Crystal & Functional & Remark & Result \\
\hline
Pd(111) on TiSi2(001) (C54 structure) & r2SCAN+rVV10 & this method failed its lab check & interface separation energy 4.36 J/m^2; work of adhesion (capped at twice the metal surface energy) 3.78 J/m^2; Young–Dupré contact angle 0 deg \\
P4/nmm SnO(001) on Pnma SrHfO3(010) & r2SCAN+rVV10 & - & work of separation per unit area 0.44 J/m^2; shortest interatomic distance across the interface 3.18 angstrom; interface dipole potential 0.03 eV \\
CuAu(101)–molybdenum diboride (01−12) (rhombohedral molybdenum diboride type) interface & r2SCAN+rVV10 & - & interface separation energy 2.94 J/m^2; work of adhesion (capped at twice the metal surface energy) 2.81 J/m^2; Young–Dupré contact angle 0 deg; interface spacing 1.71 angstrom \\
P42/mnm Ti2N(210) on Fm-3m PaAs(100) & r2SCAN+rVV10 & - & work of separation per unit area 2.71 J/m^2; shortest interatomic distance across the interface 2.59 angstrom; CPD 0.66 eV \\